Computed values

DFT-LDA predicts that orthorhombic Cs2NaAlBr3F3 [No. 42] (remark: doubtful: the cell and its end members may not have kept one structure) has a mixing energy relative to Cs2NaAlF6 and Cs2NaAlBr6 in the Fm-3m structure of 69.27 meV per atom.